Calculated properties

- Ni4Cu5 (I4/mmm): MACE-MPA-0 (machine-learned potential) volume 11.5 Å³ per atom